| Formula | Space group | System | Theory | Result |
|---|---|---|---|---|
| AuHg2Sn | Cmce | - | r²SCAN+rVV10 | net magnetic moment μ 0.00 Bohr magnetons per atom |
| monoclinic N8O15PdP8F48 | Pm | - | HSE06+D3 | volume 12.5 A^3/atom |
| cubic TcCuO4 | P-43m | - | r²SCAN+U+rVV10 | net magnetic moment μ 0.00 Bohr magnetons per atom |
| trigonal InSb2Se6 | P-31m | (20-21) face | r²SCAN+rVV10 | work function 5.02 eV |
| rhombohedral Sc2ON | R-3m | rich: Sc | r2SCAN meta-GGA | surface energy γ of the lowest-energy face in its most stable termination at the scandium-rich limit 1.39 J/m^2 |
| Sc5Ta3B4C6 | P3m1 | - | r2SCAN meta-GGA | bulk elastic modulus 220 GPa |
| rhombohedral Cu3LaS3 | R-3c | H interstitial | r²SCAN, against HSE06's band edges | donor ionisation energy (EC − ED) 0.45 eV; deepest defect transition level, from the nearer of the VBM and CBM 0.39 eV; acceptor energy level EA measured from the top of the valence band 0.70 eV; ΔE_form(H_i, q = +1) at the VBM 0.84 eV |
| AgHgCdTe3 | C2/m | - | r2SCAN meta-GGA | net magnetic moment μ 0.00 Bohr magnetons per atom |
| orthorhombic BeSiN2 | Pca2_1 | - | r²SCAN, without spin-orbit coupling, over all directions | CBM effective mass 0.45 m0 |
| orthorhombic AgB3O5 | Pna2_1 | - | r2SCAN meta-GGA | shear modulus 40 GPa; Young's modulus 106 GPa |
| tetragonal Sn2Ca3Se5 | I4/mmm | (112) face | r²SCAN+rVV10 | E_surf 0.53 J/m^2 |
| trigonal GaCr3W2 | P-3m1 | - | revTPSS | ΔEf 0.01 eV per atom |